First-principles data

- orthorhombic germanium(II) sulfide, applied [010]–[100] shear of +1.5%: BEEF-vdW (remark: without LO-TO splitting) maximum zone-center phonon frequency (no LO-TO splitting) 326 cm^-1
- HfNb2Mo in P4/mmm, no. 123: HSE06 (remark: without LO-TO splitting) maximum zone-center phonon frequency (no LO-TO splitting) 226 cm^-1
- Ag2HgSiSe4 in Pmn21: r2SCAN (remark: without LO-TO splitting) maximum zone-center phonon frequency (no LO-TO splitting) 417 cm^-1
- MgCd3S3Se in P3m1, no. 156, at a pressure of 2 GPa: PET-MAD-S 1.6 (machine-learned potential) (remark: without LO-TO splitting) maximum zone-center phonon frequency (no LO-TO splitting) 334 cm^-1
- 4H-germanium: LDA (remark: without LO-TO splitting) maximum zone-center phonon frequency (no LO-TO splitting) 293 cm^-1 [measured: Ge (diamond type, Fd-3m): highest zone-centre phonon 301 cm⁻¹ (Raman scattering)]
- Sc3Ru2Ir in P4/mmm: SevenNet-0 (machine-learned potential) (remark: without LO-TO splitting) maximum zone-center phonon frequency (no LO-TO splitting) 253 cm^-1
- VBiO5 in C2/c: HISS (remark: without LO-TO splitting) maximum zone-center phonon frequency (no LO-TO splitting) 991 cm^-1
- Cu8PdPt in P4/m, no. 83: PBEsol (remark: without LO-TO splitting) maximum zone-center phonon frequency (no LO-TO splitting) 244 cm^-1
- KLaPbF6 in P3: PBEsol (remark: without LO-TO splitting) maximum zone-center phonon frequency (no LO-TO splitting) 393 cm^-1
- Sr2ZnGa3 in Pmm2, no. 25: PET-OMAD-S (machine-learned potential) (remark: without LO-TO splitting) maximum zone-center phonon frequency (no LO-TO splitting) 213 cm^-1
- PtNi5 in P-6m2, no. 187, under biaxial strain of +1.5% in the (0001) plane: PBEsol (remark: without LO-TO splitting) maximum zone-center phonon frequency (no LO-TO splitting) 293 cm^-1
- TiW3 in Immm, no. 71: EAM (force field) (remark: without LO-TO splitting) maximum zone-center phonon frequency (no LO-TO splitting) 300 cm^-1
- Nb3WS8 in C2/m: r²SCAN+D3(BJ) (remark: without LO-TO splitting) maximum zone-center phonon frequency (no LO-TO splitting) 407 cm^-1
- SnAgIn in P4/nmm: PBEsol (remark: without LO-TO splitting) maximum zone-center phonon frequency (no LO-TO splitting) 127 cm^-1
- Y4AsP2Se in P2/m, no. 10, under biaxial strain of +0.75% in the (001) plane: PBEsol (remark: without LO-TO splitting) maximum zone-center phonon frequency (no LO-TO splitting) 302 cm^-1
- In3AlP2Sb2 in P3m1, no. 156, fixed Ga3AlP2Sb2 cell: PBEsol (remark: without LO-TO splitting) maximum zone-center phonon frequency (no LO-TO splitting) 488 cm^-1